First-principles data

| Compound | Space group | Method | Volume [Å3/atom] |
|---|---|---|---|
| Sn3TaS5Te3 | P3m1 | r²SCAN+D3(BJ) | 24.6 |
| Mo2Co5Rh | Amm2 | PET-OMat-S (machine-learned potential) | 12.0 |